Calculated properties

ZrSnS₂Se₂ (P-3m1, #164), substitutional Sb on the Sn site, 1 in 4; rVV10; calculated electronic gap between occupied and empty levels 0.000 eV
TaFeB4 (P6/mmm); PBEsol+DMFT; maximum dynamically screened moment of a d shell in the paramagnetic state 0.310 μ_B; largest instantaneous d-electron local moment 1.664 μ_B; quasi-particle mass in units of the bare band mass 1.307